First-principles data

Formula	Space group	Case	observed	Theory	Remark	Result
ordered YSn0.5Ge0.5	C2/m	(2+2) SL	-	r²SCAN+D3(BJ)	doubtful: it includes the strain energy of another functional's geometry	formation energy from the elements -0.95 eV/atom
strontium cerium nitride SrCeN2	R-3m	-	-	RPA@r²SCAN	-	formation energy from the elements -1.33 eV/atom
wurtzite cadmium(II) sulfide	P63mc	-	band gap = 2.42 eV (wurtzite, at Γ)	DFT-HSE06	-	calculated band gap 2.23 eV
LaFeAl3 intermetallic	Pm-3m	-	-	MACE-MPA-0 (machine-learned potential)	-	Hill shear modulus 60.84 GPa; polycrystalline Young's modulus (Hill) 145.2 GPa; elastic constant C11 217.4 GPa; elastic constant C12 9.79 GPa; elastic constant C44 41.89 GPa; frequency of the highest optical mode at Γ in the computed cell 423.4 cm^-1
Mo3Cd intermetallic	Pm-3n	-	-	BLYP	doubtful: the average over energy may be far from the value at the Fermi level itself, and can even change the other way	density of states within about 0.4 eV of the Fermi energy 0.699 states/eV per atom
ordered Hf0.5Ti0.5V3	P4mm	(1+1) SL	-	r²SCAN+D3(BJ)	-	average volume per atom 14.5 A^3/atom
AlSb	P63/mmc	-	AlSb (zincblende, F-43m): formation enthalpy = -50.2 kJ/mol, or -0.26 eV/atom (300 K)	DFT (LDA)	doubtful: it includes the strain energy of another functional's geometry	formation energy from the elements 0.00 eV/atom
Co4Ag2AlSn	P4/mmm	1 + 1 superlattice	-	DFT-HSE06	-	density of states within about 0.4 eV of the Fermi energy 0.335 states/eV per atom; spin polarization P close to the Fermi level -30.83 %; maximum local spin moment 1.846 μB